{"formula": "the reaction Al(N(CH3)2)(CH3)2* → Al(CH3)2* + N(CH3)2* on Mo(111)", "xc": "harmonic transition-state theory on r²SCAN+rVV10//rev-vdW-DF2", "remark": "the same calculation in rev-vdW-DF2 missed its lab check on barriers; only an estimate, as no saddle converged", "log10 k_f(200 °C) in s⁻¹": 7.0, "log10 k_f(300 °C) in s⁻¹": 8.1, "log10 k_f(400 °C) in s⁻¹": 8.9, "common logarithm of the rate constant of the back reaction in s⁻¹ per site, at 300 °C and unit coverages": 8.2, "log10 of the reactive uptake coefficient per gas-surface collision at T = 300 °C": 0.0}
{"formula": "initially bare Cu(110), after adsorbing 1.4 Br per nm²", "case": "removal of one surface atom as CuBr(g), 0.72 nm² cell", "xc": "rev-vdW-DF2//r²SCAN+rVV10", "remark": "not checked against measurements; an upper bound", "E_removal (easiest site found, any ligands from the surface) [eV]": 3.75}
{"formula": "hydroxylated α-cristobalite SiO2(101) (single silanols, 4.9 OH/nm²)", "case": "Hf atom (in C2H8HfInO3; bonded to 3 O, and to 2 O of the surface) of the adsorbed product of the step Hf-O-H* + InMe3 → Hf-O-InMe2* + CH4 (earlier: HfCl4 binds at O-H and loses Cl as HCl, then H2O replaces the grafted group's Cl with OH, releasing HCl (three times)), at a coverage of 0.61/nm²", "xc": "r²SCAN on r²SCAN+rVV10 geometries", "remark": "the product may have lower forms", "Bader effective charge of hafnium in the ground state [e]": 2.60, "final-state partial charge on Hf from Bader analysis, including the charge of the core hole [e]": 2.75, "adsorbate's uptake of Bader electrons in response to core ionisation (overstates the charge transfer)": 0.31}
{"formula": "alpha-GaN", "case": "Va_N-B_Ga, charge state +3", "xc": "DFT-r2SCAN", "remark": "such values missed their lab check, which had only other elements", "mean initial-state Ga 2p binding energy shift of 2 atoms at 3.8 Å from the defect centre, relative to the pristine crystal [eV]": 1.06}
{"formula": "hydroxylated rutile SnO2(110), with 4.7 terminal OH and 4.7 bridging OH per nm², after replacing 2.3 OH per nm² by F", "case": "reaction OH(surface) + 1/2 F2(g) → F(surface) + 1/2 O2(g) + 1/2 H2(g), A = 1.29 nm² per surface cell", "xc": "r²SCAN+rVV10", "remark": "not checked against measurements; sensitive to the slab's thickness", "average ΔE of reaction over the coverage range from zero to the present coverage [eV]": -0.56}
{"formula": "2×1-reconstructed Si(100) with both atoms of each dimer terminated by one H apiece", "case": "reaction Si-H* + MoO2Br2 → Si-(MoO2Br2·H)*, slab cell with a surface area of 1.18 nm²", "xc": "rev-vdW-DF2//r²SCAN+rVV10", "remark": "not checked against measurements", "E(adsorbed products) − E(separated reactants) [eV]": -0.59}
{"formula": "splitting of adsorbed Ta(NH)Br4 into adsorbed Ta(NH)Br3 and one bromine adatom on the nitrogen-terminated (10-11) plane of epsilon-phase TaN", "xc": "rev-vdW-DF2", "remark": "this method missed its lab check", "E_TS − E_IS, with the adsorbed reactant as initial state [eV]": 0.03}
{"formula": "Ru", "sg": "P6_3/mmc, No. 194", "case": "1/3[1-100](0001) slip, ε_xx = ε_yy = −2%, with x and y in the plane", "xc": "DFT-r2SCAN", "remark": "not checked against measurements", "unstable stacking-fault energy, relaxed only along the normal [mJ/m²]": 1001, "normalised shear displacement at the peak of the γ-line, out-of-plane relaxation only": 0.55, "τ_max (relaxed only along the normal) [GPa]": 19.54, "γ-surface energy at the full slip vector, atoms relaxed only perpendicular to the slip plane [mJ/m²]": 606}